First-principles data

formula	space group	functional	result
IrAu4Zn5	P4/mmm	r2SCAN	theoretical density 14.30 g/cm^3; energy relative to competing phases 3 meV/atom; E_coh per atom 3.04 eV/atom; electronic density of states at the Fermi level N(E_F) 0.24 per eV per atom
HfTaN3	Pnma	r2SCAN	theoretical density 11.70 g/cm^3; E_coh per atom 7.24 eV/atom